Computed values

With r2SCAN on r2SCAN+rVV10 geometries, we obtain for a surface Ge atom (bonded to 3 Ge, and to Cl of the adsorbate; 0.6 Å below the adsorbate-free surface's top heavy atom) beside intact adsorbed ZrCl4 on bare Ge(100), with buckled dimers (p(2×2)) (coverage 0.78 per nm²) a Bader charge of Ge (ground state) of 0.22 e and a Bader charge of Ge (with the core hole, counting its charge) of -0.01 e.
With r²SCAN, we obtain for a vacancy of Ge next to interstitial H in alpha-quartz GeO2 (P3121) (charge -3) a Bader charge of Ge (one atom 3.4 Å from the defect's centre, the higher in value of 2 sorts there) of 2.49 e, a Bader charge of Ge (one atom 4.4 Å from the defect's centre) of 2.49 e, a Bader charge of Ge (one atom 4.5 Å from the defect's centre) of 2.49 e, a Bader charge of O (mean over 2 atoms 4.5 Å from the defect's centre) of -1.23 e and a Bader charge of O (mean over 3 atoms 4.8 Å from the defect's centre) of -1.27 e.